DFT results

Fe3Ni6Rh (P2_1/m) was studied in r²SCAN, where its product of resistivity and electron mean free path along the least favourable axis equals 16.3 ×10⁻¹⁶ Ω m² and its transport spin polarization equals 88 %. Rh6Ga5Al (Immm) was studied in r²SCAN, where its product of resistivity and electron mean free path along the least favourable axis equals 15.9 ×10⁻¹⁶ Ω m². SrPd3In2 (P6/mmm) was studied in r²SCAN, where its product of resistivity and electron mean free path along the least favourable axis equals 64.6 ×10⁻¹⁶ Ω m². Within r²SCAN, Au7Zn2Ga2 (C2/m) is found to have a product of resistivity and electron mean free path along the least favourable axis of 18.5 ×10⁻¹⁶ Ω m². Within r²SCAN, SrPdSn2Ge (I4mm) is found to have a product of resistivity and electron mean free path along the least favourable axis of 25.3 ×10⁻¹⁶ Ω m². ZrZn11Al (C2/m) was studied in r²SCAN, where its product of resistivity and electron mean free path along the least favourable axis equals 21.4 ×10⁻¹⁶ Ω m². Within r²SCAN, HfSb (Cmcm) is found to have a product of resistivity and electron mean free path along the least favourable axis of 31.3 ×10⁻¹⁶ Ω m². CuAg4 (I4/mmm) was studied in r²SCAN, where its product of resistivity and electron mean free path along the least favourable axis equals 9.29 ×10⁻¹⁶ Ω m².